Compound, System, Method, Remark, Result
reaction AlH3(N(CH3)3)* → AlH3* + N(CH3)3* on Ru(0001) carrying 11.8 preadsorbed F per nm², A = 1.02 nm², harmonic transition-state theory on optB88-vdW//rev-vdW-DF2, "the same calculation in rev-vdW-DF2 missed its lab check on clean surfaces' barriers; any barrier to entering the layer is left out; only an estimate, as no saddle converged; may be too fast, as any rise to the separated fragments isn't counted", "log10 of the reaction probability per collision from the gas (300 °C, if the layer doesn't block it) 0.0"
the reaction CH3OH* → CH2OH* + H* on Mo(110) precovered with 10.7 O per nm², 1.12 nm² cell, harmonic transition-state theory on rev-vdW-DF2, this method missed its lab check on clean surfaces' barriers; the layer has a lower arrangement that the search missed; any barrier to entering the layer is left out, "log10 of the reaction probability per collision from the gas (300 °C, if the layer doesn't block it) -4.9"
the reaction Ti(N(CH3)2)2Cl2* → Ti(N(CH3)2)2Cl* + Cl* on Al-terminated γ-TiAl(110) precovered with 3.7 N(CH3)2 per nm², 1.37 nm² cell, harmonic transition-state theory on RPBE//rev-vdW-DF2, "may include the slab's own magnetism; the program warned about an electronic state; the layer rearranges into a higher form than its reference, and a lower one may exist; may be too fast, as any rise to the separated fragments isn't counted", "log10 of the reaction probability per collision from the gas (300 °C, if the layer doesn't block it) -43.2"
SiH3CH3(a) → SiH2CH3(a) + H(a) on Si-terminated TaSi2(10-12) predosed to a coverage of 17.7 Ta atoms/nm², A = 1.53 nm², harmonic transition-state theory on optB88-vdW//rev-vdW-DF2, the same calculation in rev-vdW-DF2 missed its lab check on clean surfaces' barriers; the layer has a lower arrangement that the search missed; further bonds break past the saddle, log10 of the reaction probability per collision from the gas (300 °C) 0.0
the reaction IrCl(CO)3* → Ir(CO)3* + Cl* on Ir(111) precovered with 5.8 CH3 per nm², 1.03 nm² cell, harmonic transition-state theory on RPBE//rev-vdW-DF2, "no saddle, as the path falls straight to the products; may be too fast, as any rise to the separated fragments isn't counted", "log10 of the reaction probability per collision from the gas (300 °C, if the layer doesn't block it) -10.9"
reaction Ru(acac)2(CO)2* → Ru(CH3C(O)CC(CH3)O)(acac)(CO)2* + H* on Al-terminated RuAl(100) precovered with 1.9 CH3CH(CH2)CH3 per nm², "1.61 nm² cell, acac: acetylacetonate", harmonic transition-state theory on RPBE//rev-vdW-DF2, "any barrier to entering the layer is left out; may be too fast, as any rise to the separated fragments isn't counted", "log10 of the reaction probability per collision from the gas (300 °C, if the layer doesn't block it) -7.8"
reaction Rh(cod)(Cp)* → Rh(cyclo[CCHCHCHCH])(cod)* + H* on Rh(211) precovered with 1.1 (Cp) per nm², "1.78 nm² cell, cod: 1,5-cyclooctadiene", harmonic transition-state theory on RPBE//rev-vdW-DF2, "may be too fast, as any rise to the separated fragments isn't counted", "log10 of the reaction probability per collision from the gas (300 °C, if the layer doesn't block it) -20.2"
reaction Ni(tmeda)Cl2* → Ni(CH3N(CH2)CH2CH2N(CH3)CH3)Cl2* + H* on Ni/Si-terminated NiSi(111) precovered with 2.6 N(CH3)2 per nm², "1.54 nm² cell, tmeda: tetramethylethylenediamine", harmonic transition-state theory on RPBE//rev-vdW-DF2, "the barrier may be too low, as DFT didn't follow the whole path; may be too fast, as any rise to the separated fragments isn't counted; may be bound too weakly, as this method favours another spin", "log10 of the reaction probability per collision from the gas (300 °C, if the layer doesn't block it) -29.0"
the reaction SiH2Cl2* → SiHCl2* + H* on Si-terminated NbSi2(10-12) precovered with 5.2 I per nm², 1.53 nm² cell, harmonic transition-state theory on rev-vdW-DF2, "this method missed its lab check on clean surfaces' barriers; the layer rearranges into a higher form than its reference, and a lower one may exist; the barrier may be far too high, as the top wasn't joined to the reactant; any barrier to entering the layer is left out; no saddle, as the path falls straight to the products", "log10 of the reaction probability per collision from the gas (300 °C, if the layer doesn't block it) -3.4"
"surface Ni(PF3)4 splitting into Ni(PF3)3 and PF3, all adsorbed, on Al/Ni-terminated NiAl(110) precovered with 2.4 CH3 per nm²", A = 1.64 nm², harmonic transition-state theory on RPBE//rev-vdW-DF2, "may be too fast, as any rise to the separated fragments isn't counted", "log10 of the reaction probability per collision from the gas (300 °C, if the layer doesn't block it) -19.7"
"Si3H8* → SiH3SiHSiH3* + H* elementary reaction on Si-terminated PtSi ((011) facet, axes b < a < c) with an F precoverage of 5.1 per nm²", A = 1.58 nm², harmonic transition-state theory on rev-vdW-DF2, this method missed its lab check on clean surfaces' barriers; any barrier to entering the layer is left out, "log10 of the reaction probability per collision from the gas (300 °C, if the layer doesn't block it) -3.9"